Q: What does PBEsol give for a neutral Zn vacancy in ZrCu4Zn (F-43m) (24-atom cell, from the pure elements)?
A: The formation energy E$_{f}$ is 2.1 eV.

Q: What does r2SCAN+D3(BJ)-ATM+SOC give for a Ca$_{Ga}^{0}$ center (site 2 of 3) in Ca$_{2}$Cu$_{3}$ZnGa$_{4}$ (P$\bar{4}$m2, #115) (vs. pure elements, 30 atoms/cell)?
A: The formation energy E$_{f}$ is 1.3 eV.